First-principles data

r²SCAN gives HfTa2Cr8Al (P3m1, #156) a lattice parameter along the a axis of 4.866 Å and a unit-cell edge length c of 7.979 Å.